{"compound": "Au2 Sr3(10-10) surface", "space_group": "R-3", "system": "outermost layer Sr₂Au, subsurface Au", "method": "r2SCAN meta-GGA", "specific surface energy [J/m²]": 0.52}